First-principles data

Calculations on AlVZr<sub>2</sub>N<sub>2</sub> [Imm2] with PBEsol+DMFT yield a maximum long-time d-shell magnetic moment in the paramagnetic phase of 0.501 μ_B, a largest instantaneous d-electron local moment of 1.944 μ_B and a mass enhancement m*/m of 1.276. With HSE06 hybrid DFT, we obtain for double perovskite GdBa<sub>2</sub>SbO<sub>6</sub> a minimum optical phonon frequency ω<sub>min</sub> at the Γ point (imaginary modes negative) of -70.05 cm⁻¹. With r2SCAN meta-GGA, we obtain for Fe<sub>2</sub>SrPAs [I4mm] a volume per atom of 17.1 Å³/atom. Calculations on Hg<sub>2</sub>CuBSe<sub>4</sub> [I-4] with DFT (PBEsol) yield a compression modulus of 69 GPa.